DFT results

According to PET-MAD-S 1.6 (machine-learned potential), Ti5SiN8 [F-43m] (+1% biaxial strain in the (001) plane) has a strain energy per atom of 2.440 meV/atom and a mean biaxial stress (tension positive) of 3.776 GPa.
At the MACE-MPA-0 (machine-learned potential) level, SrPbZr2O6 [I-42m] (+3% biaxial strain in the (001) plane, other dimensions held) shows a strain energy per atom of 24.37 meV/atom and a mean biaxial stress (tension positive) of 8.380 GPa.
According to PET-MAD-S 1.6+D3(BJ) (machine-learned potential), monoclinic Y₂Sc₂AlN₅ (yttrium scandium aluminum nitride) [#8] (uniaxial strain ∥ [100]: -3.6%, transverse dimensions constant) has a strain energy per atom of 19.43 meV/atom and an applied uniaxial stress (σ > 0 for tension) of -15.00 GPa.
According to PET-OMAD-S (machine-learned potential), orthorhombic AgLiS (silver lithium sulfide) [#63] ((010)-plane biaxial strain: +2%) has a strain energy per atom of 1.972 meV/atom and a mean biaxial stress (tension positive) of 0.803 GPa.
According to PBEsol, trigonal Ga₂InAs₂Sb [#156] ((0001)-plane biaxial strain: +4.5%) has a strain energy per atom of 36.44 meV/atom and a mean biaxial stress (tension positive) of 4.662 GPa.
According to PBE+D3(BJ), a two-dimensional (2D) nanosheet of germanium monosulfide (strained +1.5% along both in-plane axes) has a strain energy per atom of 3.648 meV/atom and a mean normal membrane stress (tension positive) of 0.944 N/m.
At the PET-OMat-S (machine-learned potential) level, rhombohedral intermetallic RuNi₂AgAl₄ [#166] (+3.6% biaxial (0001) strain at constant perpendicular cell length) shows a strain energy per atom of 35.80 meV/atom and a mean biaxial stress (tension positive) of 10.79 GPa.
According to rigid-ion Morse (force field), monoclinic ordered Mg₀.₅Zn₀.₅O [#8] (uniaxial strain ∥ [100]: -3%, transverse dimensions constant) has a strain energy per atom of 5.533 meV/atom and an applied uniaxial stress (σ > 0 for tension) of -5.032 GPa.
According to PET-OMat-S (machine-learned potential), PbVO3 [P4mm] (+1.6% biaxial strain in the (110) plane, other dimensions held) has a strain energy per atom of 3.217 meV/atom and a mean biaxial stress (tension positive) of 2.098 GPa.
At the PBE level, cubic intermetallic Mg₂AuAg [#225] ((111)-plane biaxial strain: +3%) (remark: doubtful) shows a strain energy per atom of 13.96 meV/atom.
At the rigid-ion Morse (force field) level, Al2O3 [R3m] (+2.4% uniaxial strain along [0001], other dimensions held) shows a strain energy per atom of 5.428 meV/atom and an applied uniaxial stress (σ > 0 for tension) of 7.806 GPa.
According to PBE, hexagonal-diamond Ge [P63/mmc] (-3% biaxial strain in the (0001) plane) has a strain energy per atom of 22.37 meV/atom and a mean biaxial stress (tension positive) of -5.261 GPa.
According to PET-OMat-S+D3(BJ) (machine-learned potential), cubic ordered Ba₀.₅Sr₀.₅TiO₃ [#225] (+1.5% biaxial (110) strain at constant perpendicular cell length) has a strain energy per atom of 7.100 meV/atom and a mean biaxial stress (tension positive) of 5.855 GPa.
According to PBEsol, tetragonal K₄PtNiH₄ (potassium platinum nickel hydride) [#123] (-2% strain applied along the [110] axis) has a strain energy per atom of 1.170 meV/atom and an applied uniaxial stress (σ > 0 for tension) of -0.897 GPa.
According to PET-OMat-S+D3(BJ) (machine-learned potential), perovskite RbMnF3 [Pm-3m] (-4.5% biaxial strain in the (001) plane) has a strain energy per atom of 28.54 meV/atom and a mean biaxial stress (tension positive) of -7.136 GPa.
At the SevenNet-0 (machine-learned potential) level, orthorhombic Ba₂TiPbO₆ (barium titanium lead oxide) [#38] ((001)-plane biaxial strain: +3%) shows a strain energy per atom of 17.02 meV/atom and a mean biaxial stress (tension positive) of 5.631 GPa.
According to PBEsol, tetragonal Cd₂HgTe₃ (cadmium mercury telluride) [#119] (-2.4% biaxial (001) strain at constant perpendicular cell length) has a strain energy per atom of 12.45 meV/atom and a mean biaxial stress (tension positive) of -2.417 GPa.
According to CHGNet 0.3.0+D3(BJ) (machine-learned potential), orthorhombic BiTaTe₄ (bismuth tantalum telluride) [#31] ((001)-plane biaxial strain: +1.6%) has a strain energy per atom of 0.981 meV/atom and a mean biaxial stress (tension positive) of 0.291 GPa.
At the MACE-MPA-0 (machine-learned potential) level, Pb2BiTaO6 [R-3] (+2% uniaxial strain along [11-20], other dimensions held) shows a strain energy per atom of 2.689 meV/atom and an applied uniaxial stress (σ > 0 for tension) of 2.677 GPa.
At the SevenNet-l3i5 (machine-learned potential) level, orthorhombic diruthenium phosphide [#62] ((001)-plane biaxial strain: +0.5%) shows a strain energy per atom of 0.245 meV/atom and a mean biaxial stress (tension positive) of 0.580 GPa.
According to GFN1-xTB (tight binding), rock-salt TiN [Fm-3m] (+2.25% biaxial strain in the (001) plane, other dimensions held) has a strain energy per atom of 15.62 meV/atom and a mean biaxial stress (tension positive) of 10.83 GPa.
According to PET-OMAD-S (machine-learned potential), trigonal ordered Si₀.₅Ge₀.₅ [#156] (+1.6% biaxial (0001) strain at constant perpendicular cell length) has a strain energy per atom of 6.268 meV/atom and a mean biaxial stress (tension positive) of 2.846 GPa.
According to PBEsol, monoclinic ZnSiS₃ [#9] (-1.5% strain applied along the [001] axis) has a strain energy per atom of 1.267 meV/atom and an applied uniaxial stress (σ > 0 for tension) of -1.279 GPa.
According to PBE, monoclinic La₂YLuO₆ (lanthanum yttrium lutetium oxide) [#6] (+3% strain applied along the [100] axis) has a strain energy per atom of 3.936 meV/atom and an applied uniaxial stress (σ > 0 for tension) of 2.966 GPa.
At the PBE level, wurtzite indium nitride (+3% strain applied along the [0001] axis) shows a strain energy per atom of 7.527 meV/atom and an applied uniaxial stress (σ > 0 for tension) of 5.263 GPa.
At the GFN1-xTB (tight binding) level, GeSi5N8 [Pm] (-2.25% uniaxial strain along [001]) shows a strain energy per atom of 3.992 meV/atom and an applied uniaxial stress (σ > 0 for tension) of -4.816 GPa.
According to PBEsol, orthorhombic W₂MoSi₆ (tungsten molybdenum silicide) [#21] ((100)-plane biaxial strain: +1%) has a strain energy per atom of 4.214 meV/atom and a mean biaxial stress (tension positive) of 5.075 GPa.
At the MACE-MPA-0+D3(BJ) (machine-learned potential) level, trigonal tellurium (+2.4% strain applied along the [11̄00] axis) (remark: doubtful: it relaxed to a cell whose proportions differ from the given one's by over 8%) shows a strain energy per atom of 1.079 meV/atom and an applied uniaxial stress (σ > 0 for tension) of 0.462 GPa.
At the PET-OMAD-S (machine-learned potential) level, NiAs-type molybdenum mononitride [#194] ((0001)-plane biaxial strain: +0.5%) shows a strain energy per atom of 0.876 meV/atom and a mean biaxial stress (tension positive) of 2.855 GPa.
According to SevenNet-l3i5+D3(BJ) (machine-learned potential), monoclinic ordered W₀.₅Mo₀.₅SSe [#6] (+3% strain applied along the [100] axis) has a strain energy per atom of 6.763 meV/atom and an applied uniaxial stress (σ > 0 for tension) of 3.966 GPa.
According to PBEsol, cubic barium zirconate (-1.2% strain applied along the [001] axis) has a strain energy per atom of 2.103 meV/atom and an applied uniaxial stress (σ > 0 for tension) of -3.671 GPa.
According to r2SCAN, 1:2 ordered perovskite barium magnesium niobate (-1.2% strain applied along the [0001] axis) has a strain energy per atom of 1.723 meV/atom and an applied uniaxial stress (σ > 0 for tension) of -3.077 GPa.